DFT results

* wurtzite GaN (space group P63mc), Mg on Ga's site next to Mn on Ga's site, charge 0, spin 3/2, about Cs symmetry, nucleus: Mn with 4 N at 1.81 to 1.94 Å, part of the defect and with the most spin: DFT-HSE06 (remark: transition-metal guests' couplings missed their lab check; the orbital term is left out, and may be large) isotropic part of the manganese-55 hyperfine interaction -89.3 MHz, axial hyperfine constant b(⁵⁵Mn) (A∥ = A_iso + 2b) -39.1 MHz